According to PBEsol, randomly placed W atoms on Ir sites in Ir (Fm-3m) (12.0 per 100 lattice sites) has a typical nearest-neighbour W–W separation of 2.83 Å, a typical separation of W from its nearest Ir neighbour of 2.66 Å and a typical nearest-neighbour Ir–Ir separation of 2.69 Å.